First-principles data

At the r2SCAN+rVV10 with HSE06 band edges level, a ZrNi₃(0001) [P6₃/mmc]/CdTe(111)B [F-43m] Schottky contact, fit 2 (remark: this method failed a lab check: a barrier's change between two metals on one substrate) shows an electron barrier of 0.482 eV and a hole barrier of 0.809 eV.

According to r2SCAN+rVV10 with HSE06 band edges, a TaB₂(0001) [P6/mmm]/Cu₂WS₄(001) [I-42m] Schottky contact (remark: this method failed a lab check: a barrier's change between two metals on one substrate) has an electron barrier of 0.788 eV and a hole barrier of 1.51 eV.

According to r2SCAN+rVV10 with HSE06 band edges, a Ti₂Se(100) [Pnnm]/HgCdTe₂(100) [P-4m2] [zincblende (110)] Schottky contact (remark: this method failed a lab check: a barrier's change between two metals on one substrate) has an electron barrier of -0.431 eV and a hole barrier of 0.864 eV.

According to r2SCAN+rVV10 with HSE06 band edges, Fm-3m NdTe(100) on P21/c La2Si2O7(001) (remark: this method failed a lab check: a barrier's change between two metals on one substrate; 4f levels left out) has an electron barrier of 1.45 eV and a hole barrier of 5.50 eV.

At the r2SCAN+rVV10 with HSE06 band edges level, a NbAs₂(20-1) [C2/m]/Xe(111) [Fm-3m] Schottky contact, fit 3 (remark: this method failed a lab check: a barrier's change between two metals on one substrate) shows an electron barrier of 3.88 eV and a hole barrier of 3.09 eV.

At the r2SCAN+rVV10 with HSE06 band edges level, monolayer Sb2Te3 on ZrTe2 (remark: this method failed a lab check: a barrier's change between two contacts, against spectra) shows an electron barrier of 0.446 eV and a hole barrier of 0.288 eV.

According to r2SCAN+rVV10 with HSE06 band edges, Fm-3m Cu(100) on R-3c NdAlO3(11-20) (remark: this method failed a lab check: a barrier's change between two metals on one substrate; 4f levels left out) has an electron barrier of 1.82 eV and a hole barrier of 3.85 eV.

According to r2SCAN with HSE06 band edges, In on InGaP2(001) (remark: this method failed a lab check: a barrier's change between two contacts on one III–V crystal; this method failed a lab check: a barrier's change between two nitrides or other such compounds on Si or Ge) has an electron barrier of 0.944 eV and a hole barrier of 0.790 eV.

According to r2SCAN+rVV10 with HSE06 band edges, a VN(100) [Fm-3m]/YAlO₃(100) [Pnma] Schottky contact (remark: this method failed a lab check: a barrier's change between two metals on one substrate) has an electron barrier of 2.88 eV and a hole barrier of 4.47 eV.

At the r2SCAN+rVV10 with HSE06 band edges level, an Ag₃Sn(100) [Pmmn]/Sr₃P₂O₈(0001) [R-3m] Schottky contact (remark: this method failed a lab check: a barrier's change between two metals on one substrate) shows an electron barrier of 4.96 eV and a hole barrier of 2.57 eV.

According to r2SCAN+rVV10 with HSE06 band edges, P63/mmc TaS2(0001) on I41/a CaMoO4(101) (remark: this method failed a lab check: a barrier's change between two metals on one substrate) has an electron barrier of 3.81 eV and a hole barrier of 1.01 eV.

At the r2SCAN+rVV10 with HSE06 band edges level, a Ni(110) [Fm-3m]/ZrO₂(110) [Fm-3m] Schottky contact, fit 2 (remark: this method failed a lab check: a barrier's change between two metals on one substrate) shows an electron barrier of 1.69 eV and a hole barrier of 3.30 eV. Experiment gives Ni on ZrO2 a Schottky barrier for electrons of 3.2 eV (ALD film on (100) Si, internal photoemission). Experiment gives Ni on ZrO2 (cubic) a Schottky barrier for holes of 3.76 eV (single crystal, (001) face, yttria-stabilised, about 0.5 monolayer Al at interface, XPS).

According to r2SCAN+rVV10 with HSE06 band edges, monolayer SnSe₂/Y(0001) (remark: the sheet didn't stay whole; this method failed a lab check: a barrier's change between two contacts, against spectra) has an electron barrier of -0.0632 eV and a hole barrier of 1.50 eV.

According to r2SCAN+rVV10 with HSE06 band edges, a NdZn(111) [Pm-3m]/Sr₂NBr(10-14) [R-3m] Schottky contact (remark: this method failed a lab check: a barrier's change between two metals on one substrate; 4f levels left out) has an electron barrier of 0.648 eV and a hole barrier of 2.23 eV.

At the r2SCAN+rVV10 with HSE06 band edges level, a Ni₂Ge(001) [Pnma]/LiC(101) [Immm] Schottky contact (remark: this method failed a lab check: a barrier's change between two metals on one substrate) shows an electron barrier of 1.07 eV and a hole barrier of 3.57 eV.

According to r2SCAN+rVV10 with HSE06 band edges, a ScGe(001) [Cmcm]/Ta₃N₅(001) [Cmcm] Schottky contact (remark: this method failed a lab check: a barrier's change between two metals on one substrate) has an electron barrier of 0.538 eV and a hole barrier of 1.70 eV.

At the r2SCAN+rVV10 with HSE06 band edges level, an AuSn(10-11) [P6₃/mmc]/BeF₂(10-11) [P3₁21] Schottky contact (remark: this method failed a lab check: a barrier's change between two metals on one substrate) shows an electron barrier of 3.66 eV and a hole barrier of 7.41 eV.

According to r2SCAN+rVV10 with HSE06 band edges, an Ag(100) [Fm-3m]/Mg₃Sb₂(10-11) [P-3m1] Schottky contact (remark: this method failed a lab check: a barrier's change between two metals on one substrate) has an electron barrier of 0.0933 eV and a hole barrier of 0.424 eV.

According to r2SCAN+rVV10 with HSE06 band edges, a WB₂(10-12) [P6₃/mmc]/MgTe(10-10) [P6₃mc] Schottky contact (remark: this method failed a lab check: a barrier's change between two metals on one substrate) has an electron barrier of 1.83 eV and a hole barrier of 1.28 eV.

According to r2SCAN+rVV10 with HSE06 band edges, monolayer BiOBr/Pb(111) (remark: this method failed a lab check: a barrier's change between two contacts, against spectra) has an electron barrier of -0.422 eV and a hole barrier of 3.53 eV.

According to r2SCAN+rVV10 with HSE06 band edges, I4/m Ti5Te4(100) on R-3c CaCO3(10-11) (remark: this method failed a lab check: a barrier's change between two metals on one substrate) has an electron barrier of 2.80 eV and a hole barrier of 4.33 eV.

At the r2SCAN+rVV10 with HSE06 band edges level, a NbN(10-10) [P-6m2]/Zn₃Mo₂O₉(001) [P2₁/m] Schottky contact (remark: this method failed a lab check: a barrier's change between two metals on one substrate) shows an electron barrier of 2.17 eV and a hole barrier of 2.23 eV.

At the r2SCAN+rVV10 with HSE06 band edges level, an YMg(100) [Pm-3m]/ZrO₂(100) [P4₂/nmc] Schottky contact (remark: this method failed a lab check: a barrier's change between two metals on one substrate) shows an electron barrier of 0.804 eV and a hole barrier of 4.89 eV.

According to r2SCAN+rVV10 with HSE06 band edges, a TaC(100) [Fm-3m]/CuAlS₂(101) [I-42d] Schottky contact (remark: this method failed a lab check: a barrier's change between two metals on one substrate) has an electron barrier of 1.15 eV and a hole barrier of 1.99 eV.